Calculated properties

A Zn atom (bonded to 4 O; 2.88 Å from the defect) at an O vacancy holding one H (charge -1; as H on metal; the missing O was bonded to 2 In, 1 Ga and 1 Zn; nearest metals Ga at 1.6 Å, In at 2.1 Å, In at 2.2 Å, Zn at 2.9 Å and Zn at 3.0 Å) in a-InGaZnO (In:Ga:Zn = 3:2:1) was studied in DFT-r2SCAN (remark: not checked against measurements; a learned potential made the glass; it may ionize in a larger cell; metals trap two of the electrons, and in HSE06 such forms are almost never as stable as charge +1; without the cell's charged background, about 0.2 eV higher per unit of positive charge; with the core hole its sign may differ), where its initial-state Zn 1s core-level binding energy shift relative to the Zn average in the defect-free film equals -0.25 eV and its change in the atom's initial-state Zn 1s binding energy on introducing the defect equals -0.06 eV.

The Si-Si pair (Si$_\text{C}$–Si$_\text{C}$) in 4H-silicon carbide in P6$_3$mc (most stable configuration of each charge state) was studied in DD-r2SCAN (remark: not checked against measurements), where its relaxation volume in charge state +2 with the Fermi level at the valence band maximum equals 26.8 Å3, its defect relaxation volume in charge state +2 at E$_F$ = E$_{CBM}$ equals 27.7 Å3, its formation energy shift per percent of tensile biaxial (001) strain, q = +2, at E$_F$ = E$_V$ equals -617 meV/%, its lowest slope of formation energy vs. tensile strain among defect orientations, uniaxial stress along [100], charge +2, Fermi level at the valence band maximum equals -357 meV/% and its upper limit over orientations of the formation energy vs. tensile strain slope, uniaxial stress along [100], charge +2, Fermi energy at the valence band edge equals -25 meV/%.

An O atom (neighbours Ga at 1.85 Å (which has 4 O), Zn at 1.91 Å (3 O), Ga at 1.92 Å (3 O); 3.11 Å from the defect) at an O vacancy with two H 3.0 Å away (charge +1; as H2; the missing O was bonded to 1 Ga and 2 Zn; the metals nearest to the vacant site are Ga at 1.8 Å, Zn at 2.6 Å, Zn at 2.8 Å, In at 3.1 Å and Ga at 3.7 Å) in InGaZnO$_4$ in a low-density amorphous state at 4.75 g/cm³ was studied in LAK on r2SCAN geometries (remark: not checked against measurements; a learned potential made the glass; the structure isn't a minimum in HSE06; this form is never the stable one in HSE06), where its contact hyperfine parameter for O-17 equals -101 MHz, its ¹⁷O HFC tensor principal value of least magnitude equals -88.0 MHz, its principal value of A(¹⁷O) with the second-largest magnitude equals -88.0 MHz and its ¹⁷O hyperfine tensor eigenvalue of greatest magnitude equals -127 MHz.

polar orthorhombic (Pca21) Hf$_{0.5}$Zr$_{0.5}$O$_2$ with Ba on 3.12% of the cation sites and compensating vacancies on 1.56% of the O sites (coherent with the (111) plane of the polar phase at +2% biaxial strain, in its own most stable orientation, one SQS supercell (Zr$_{16}$Hf$_{15}$BaO$_{63}$)) was studied in HSE06 on r2SCAN+rVV10 geometries (remark: not checked against measurements), where its ΔE relative to the polar Pca2_1 film equals 0.0 meV per formula unit.

Within PBE0-D3(BJ)/SMD//B3LYP-D4, the Ge(SiH$_3$)$_2$(OH)-SiH$_3$ + ClO⁻ reaction in aqueous solution (Ge–Si bond oxidation, SiGe cluster model) (stepwise oxidation mechanism, 3 additional explicit waters, etchant concentration 1 mol/L) (remark: this method missed its lab check; only the oxidant's O transfer was searched, and its Cl transfer may be much faster; ωB97M-V's barriers for Ge and SiGe are far above those from measured etch rates) is found to have an overall free-energy barrier ΔG‡ (25 °C, largest climb from the reactants or any earlier minimum) of 39.1 kJ/mol and a log₁₀(k$_{TST}$/s⁻¹) per bond (25 °C, [etchant] = 1 M) of 5.9.

Within HISS, a regular Hf atom (as a self-trapping site) near the interface of amorphous HfO2 on amorphous In3GaZn2O8 (2.4 Å into the amorphous HfO2 from interface 1, at a site bonded to 6 O, Fermi level at the VBM of amorphous In3GaZn2O8) (remark: one site in one model; not checked against measurements) is found to have a formation energy referenced to the neutral as-built site, charge state 0 of 0.00 eV.

Within harmonic transition-state theory on optB88-vdW//rev-vdW-DF2, the reaction Ni(C2H5)Cl* → NiCl* + C2H5* on Al-terminated Ni2Al3(10-11) (remark: the same calculation in rev-vdW-DF2 missed its lab check on barriers) is found to have a log10 of the forward rate constant in s⁻¹ at 200 °C of 6.9, a log10 of the forward rate constant in s⁻¹ at 300 °C of 7.8, a log10 of the forward rate constant in s⁻¹ at 400 °C of 8.5 and a log10 of the reverse rate constant in s⁻¹ at 300 °C, per site at unit coverages of 4.3.

Within DFT-r2SCAN, an O atom (bonded to 3 Ga; 2.19 Å from the defect) at an O vacancy (charge +2; the missing O was bonded to 3 Ga; nearest metals Ga at 2.0 Å, Ga at 2.0 Å, Ga at 2.3 Å, Ga at 2.8 Å and Ga at 3.0 Å) in a-In-Ga-O (cation ratio In:Ga = 1:5) (remark: not checked against measurements; a learned potential made the glass; without the cell's charged background, about 0.2 eV higher per unit of positive charge; with the core hole its sign may differ) is found to have an initial-state O 1s core-level binding energy shift relative to the O average in the defect-free film of 0.24 eV and a change in the atom's initial-state O 1s binding energy on introducing the defect of 0.55 eV.